Simulation summary

[GGA-PBE] Sb3AlP4 (Pmm2, no. 25): ΔH_f = 0.02 eV per atom
[GGA-PBEsol] ordered CdS0.5Te0.25Se0.25 (Pm, no. 6), 2 + 2 superlattice: atomic volume = 27.8 Å3/atom
[PET-OMat-S (machine-learned potential)] TiVSi2 (Immm, no. 71): ΔH_f = -0.42 eV per atom
[GGA-PBE] ordered Pt3Sb0.5As0.5 (P4/nmm, no. 129), 2 + 2 superlattice: atomic volume = 16.8 Å3/atom
[vdW-DF-cx] InS (indium monosulfide), nanosheet, two layers, parallel, S over S: electron affinity = 4.49 eV
[PET-MAD-S 1.6 (machine-learned potential)] ZrMoN2 (P-6m2, no. 187): ΔH_f = -1.04 eV per atom
[HSEsol] InScSTe2, nanosheet, two layers, turned 180°, S over a deeper Te (remark: doubtful): ionization energy = 5.43 eV
[r2SCAN+D3(BJ)] AlPS2Se2 (P-4, no. 81) (remark: doubtful: it includes the strain energy of another functional's geometry): ΔH_f = -0.61 eV per atom
[GGA-PBE] ordered Al0.5Ga0.5P (P3m1, no. 156), 3 + 3 superlattice: atomic volume = 20.9 Å3/atom
[r²SCAN] HfVO4 (Cmmm, no. 65), 1 + 1 superlattice: magnetization M = 0.17 μ_B/atom
[rev-vdW-DF2] HfScN2 (P4/mmm), 1 + 1 superlattice: DOS within ~0.4 eV of E_F = 0.215 states/eV per atom, arithmetic mean of the Voigt and Reuss shear moduli = 185.4 GPa, Young's modulus (Voigt–Reuss–Hill average) = 445.7 GPa, Poisson's ratio (Voigt–Reuss–Hill average) = 0.202, isotropic aggregate V_P = 7.349 km/s, transverse elastic wave velocity in the polycrystal = 4.492 km/s
[TPSS] Pb2CSn (P6_3mc, no. 186): DOS within ~0.4 eV of E_F = 0.524 states/eV per atom
[GGA-PBEsol] CoNiAg2Cu4 (P4/mmm), 1 + 1 superlattice (remark: not the ground state): theoretical density = 9.784 g/cm^3, mean nearest-neighbour distance = 2.580 Å, a-axis lattice constant = 3.748 Å, c = 7.098 Å, average distance d_avg from Ni to the 12 nearest atoms = 2.603 Å, average distance d_avg from Co to the 12 nearest atoms = 2.605 Å
[LDA] TiSSe, nanosheet, two layers, turned 180°, Se over S (remark: doubtful): workfunction = 5.72 eV
[LDA] ZrSeTe, sheet, two layers, parallel, Te over Se (remark: doubtful: the gap is so narrow that the bands may be crossed or inverted): calculated lowest direct band-gap energy E_dir = 0.448 eV
[r2SCAN+D3(BJ)] In2S3, sheet: ionization energy = 7.23 eV
[rSCAN] ordered Ga0.75Al0.25P0.5Sb0.5 (Cm, no. 8): conduction-band effective mass = 0.12 mₑ
[GGA-PBEsol] In2ScGaN4 (P3m1), 2 + 2 superlattice: atomic volume = 14.1 Å3/atom
[LAK] TiGeSi (F222): DOS within ~0.4 eV of E_F = 0.327 states/eV per atom
[HSE] ZrS2 (zirconium disulfide), nanosheet, two layers, parallel, S over a deeper S: calculated lowest direct band-gap energy E_dir = 2.529 eV
[optB88-vdW] ordered MoTe0.5S0.5Se (R3m, no. 160), 2 + 2 superlattice: ΔH_f = -0.59 eV per atom
[GGA-PBEsol] Pb4GeCSn2 (P-4m2, no. 115), 1 + 1 superlattice: ΔH_f = 0.68 eV per atom
[r²SCAN] HfZrSO (P-6m2, no. 187), 2 + 2 superlattice: DOS within ~0.4 eV of E_F = 0.110 states/eV per atom
[LDA] CdCl2 (cadmium chloride), nanosheet, two layers, parallel, Cl over Cl: electron affinity = 4.27 eV